Calculated properties

crystal & space group & method & remark & ΔH_mix relative to NbTe4 (P4/mcc) and TaTe4 (P4/mcc) [meV per atom] \\
\hline
NbTaTe8 & P422 & r²SCAN & doubtful: the cell and its end members may not have kept one structure & -0.862 \\